Simulation summary

Q: What does r2SCAN+rVV10 give for P63/mmc Ti2AlN(0001) on R-3m Sb(0001)?
A: The work of separation per unit area is 2.12 J/m2, the minimum atom–atom distance between film and substrate is 2.62 Å and the work function difference (Ti2AlN minus Sb) is 0.672 eV.